DD-PBE0 gives a substitutional fluorine impurity (F_O) in amorphous InGaZnO₄ (at an O site originally bonded to Ga at 1.85 Å, Zn at 2.05 Å, In at 2.16 Å, In at 2.55 Å) (remark: a learned potential made the glass; not checked against measurements; one site in one model) an O vacancy filling energy relative to ½F₂ (q = 0 empty, q = +1 filled, EF at the CBM, negative if exothermic) of -4.36 eV and an O vacancy filling energy relative to ½F₂ (q = +2 empty, q = +1 filled, EF at the CBM, negative if exothermic) of -5.14 eV.